Simulation summary

[HSE06 ΔSCF on r2SCAN+rVV10 geometries] am-SiO₂ with a surface F concentration of 4.1 at./nm², N atom (bonded to 2 C, and to Si of the surface) of intact adsorbed imidazole, coverage 0.69 per nm² (remark: not checked against measurements; one small patch, and a learned potential made the glass; the surface is metastable, as it has a lower form): core-level N 1s binding-energy shift (relative to N bonded to 2 C in gaseous imidazole) = 2.39 eV